{"formula": "interstitial oxygen near the interface between amorphous ZrO₂ and the underlying amorphous Al₂O₃", "case": "2.6 Å into the amorphous Al2O3 from interface 2, bonded to 2 Al + 1 O at charge +2, bonded to 3 Al at charge -2", "xc": "DFT-HSE06", "remark": "one site in one model; this method missed its lab check", "ε(+2/0) − E_VBM, a-ZrO₂ [eV]": 1.17, "conduction band minimum of amorphous ZrO₂ minus the (+2/0) charge transition level [eV]": 3.89, "ε(+2/0) − E_VBM, a-Al₂O₃ [eV]": 0.86, "conduction band minimum of amorphous Al₂O₃ minus the (+2/0) charge transition level [eV]": 4.58}